compound, symmetry, case, method, remark, result
BaSr2ZnTe4, P2/m, -, DFT (PBEsol), -, ΔH_f -1.19 eV per atom
Ba5Bi2OSe, P4/mmm, on the lattice of Ba5Bi2OTe, M06-SX, -, calculated VBM–CBM gap 0.98 eV
Mn4Ni5, I4/mmm, -, r2SCAN meta-GGA, not the ground state, magnetic moment per atom 2.02 Bohr magnetons per atom
Cu2HgSiS2TeSe, P1, -, optPBE-vdW, doubtful: the gap is so narrow that the bands may be inverted, hole effective mass (harmonic mean over directions) 0.200 m₀
CoInAl4, Pm, -, MACE-MPA-0 (machine-learned potential), -, bulk modulus B 61 GPa
Ca2GaSe4, P21/c, -, DD-r2SCANH, -, calculated minimum direct band gap 2.345 eV
NaCaTlSi, F-43m, -, rev-vdW-DF2, -, polycrystalline longitudinal sound velocity 3.649 km s⁻¹; v_t (polycrystal) 2.131 km s⁻¹; Debye temperature derived from elastic moduli 242.2 K
C14H18Ag2Cl4N2, C2/m, "+3% biaxial strain in the (001) plane, other dimensions held", HISS, -, calculated VBM–CBM gap 1.90 eV
FeCoMnNi, P2/m, on the lattice of FeCoPtNi, DFT (PBEsol), -, avg. Fermi velocity v_F 2.266 10⁵ m/s; spin polarization near the Fermi level -38.06 %; highest spin moment of any atom 3.025 μ_B
Mn3Fe2Co2, Cm, -, DFT (PBEsol), -, electronic DOS in a window of about ±0.2 eV centered on the Fermi energy 1.536 states/eV per atom; spin polarization near the Fermi level 13.61 %; highest spin moment of any atom 2.176 μ_B
V4FeS4, I4/m, -, DFT (PBEsol), -, average volume per atom 13.4 A^3/atom
Fe2As2O7, P21/c, on the lattice of Fe2P2O7, PBEsol+DMFT, -, calculated VBM–CBM gap 1.34 eV